DFT results

Calculations on a (001) slab of Ti$_{2}$FeS$_{4}$ in C2/m, No. 12 (15.2 Å film) with r2SCAN meta-GGA (remark: doubtful: it includes the strain energy of another functional's geometry) yield a surface energy per unit area of 1.73 J/m².

Calculations on MoWSeTe3 in Pmm2 with DFT (PBE) yield a calculated energy gap of 0.66 eV.

Calculations on HgCd$_{2}$SSe$_{2}$ in Imm2, No. 44 with PET-OMAD-S (machine-learned potential) yield a cell volume per atom of 27.2 Å³ per atom.

With PET-OMat-S (machine-learned potential), we obtain for a (110) slab of B2 TiRu in Pm-3m, No. 221 (8.6 Å film) a surface energy per unit area of 2.52 J/m².

Calculations on a Hg-for-Al substitution (Hg$_{\mathrm{Al}}$) (site 1 of 2) in AlGa$_{2}$Sb$_{3}$ in P3m1, No. 156 (1 in 6) with DFT (PBE) yield a calculated occupied-unoccupied gap of 0.000 eV.

Calculations on a substitutional Ge impurity (Ge$_{\mathrm{C}}$) (site 1 of 2) in graphite (C) in P6$_{3}$/mmc, No. 194 (1 in 36) with rev-vdW-DF2 yield a substitution energy of 5.53 eV.

With rev-vdW-DF2, we obtain for Mo$_{3}$TiSe$_{3}$Te$_{5}$ in P3m1, No. 156 a unit-cell edge length a of 3.487 Å and a c-axis lattice parameter of 27.07 Å.

With revTPSS, we obtain for a (001) slab of rutile GeO$_{2}$ (7.2 Å film) an electron affinity χ of 6.27 eV.